amorphous oxide with a metal composition of In:Ga:Zn = 2:1:3, O atom (bonded to 2 In and 1 Zn at 2.02 to 2.23 Å), undefected host, quenched structure no. 4 | r2SCAN meta-GGA (remark: such values missed their lab check; a learned potential made the glass) | ¹⁷O quadrupolar coupling constant C_Q 4.40 MHz | electric-field-gradient (EFG) asymmetry η 0.66
amorphous oxide with a metal composition of In:Ga:Zn = 2:3:1, O atom (bonded to 4 In; 2.96 Å from the defect) at an O vacancy holding one H (charge +1; as H on metal; the missing O was bonded to 1 In and 2 Ga; nearest metals Ga at 1.8 Å, In at 1.9 Å, Ga at 2.8 Å, Ga at 3.3 Å and Ga at 3.4 Å) | r2SCAN meta-GGA (remark: such values missed their lab check; a learned potential made the glass) | ¹⁷O quadrupolar coupling constant C_Q 1.73 MHz | electric-field-gradient (EFG) asymmetry η 0.28
amorphous GaZnO_x (Ga/Zn = 2/1), O atom (bonded to 3 Ga at 1.84 to 1.97 Å), undefected host, quenched structure no. 4 | HSE06 on r²SCAN geometries (remark: such values missed their lab check; a learned potential made the glass) | ¹⁷O quadrupolar coupling constant C_Q 4.83 MHz
amorphous InGaO_x (In/Ga = 1/5), O atom (bonded to 3 Ga; 2.94 Å from the defect) at an O vacancy holding one H (charge +1; as H on metal; the missing O was bonded to 1 In and 2 Ga; nearest metals Ga at 1.7 Å, Ga at 1.8 Å, In at 2.6 Å, Ga at 3.3 Å and In at 3.7 Å) | LAK on r²SCAN geometries (remark: such values missed their lab check; a learned potential made the glass) | ¹⁷O quadrupolar coupling constant C_Q 4.64 MHz